{"formula": "YCoMnO5", "sg": "P-1", "xc": "r2SCAN+U", "heat of formation [eV/atom]": -2.28}
{"formula": "cubic Laves phase LuCo2", "sg": "Fd-3m", "xc": "r2SCAN", "heat of formation [eV/atom]": -0.19}
{"formula": "Mn2IrPd2", "sg": "Cmmm", "xc": "r2SCAN", "heat of formation [eV/atom]": -0.29}
{"formula": "SrCu3O3", "sg": "Cmmm", "xc": "r2SCAN", "heat of formation [eV/atom]": -1.30}
{"formula": "CrS2", "sg": "Fd-3m", "xc": "r2SCAN", "heat of formation [eV/atom]": -0.73}
{"formula": "ZrGe2N4", "sg": "Pm", "xc": "r2SCAN", "heat of formation [eV/atom]": -0.65}
{"formula": "AlSn2Bi", "sg": "P-1", "xc": "r2SCAN+rVV10", "heat of formation [eV/atom]": 0.10}
{"formula": "Mn3MoN4", "sg": "Amm2", "xc": "r2SCAN", "heat of formation [eV/atom]": -0.57}
{"formula": "Cu2Te3", "sg": "P21/m", "case": "no spin", "xc": "r2SCAN+rVV10", "heat of formation [eV/atom]": -0.02}
{"formula": "Mn2InTiTe5", "sg": "P2_1/m", "xc": "r2SCAN+rVV10", "heat of formation [eV/atom]": -0.57}
{"formula": "Mo3Fe4Si4", "sg": "Immm", "xc": "r2SCAN", "heat of formation [eV/atom]": -0.15}
{"formula": "NiTh2SnF4", "sg": "R3m", "xc": "HSE06", "heat of formation [eV/atom]": -2.81}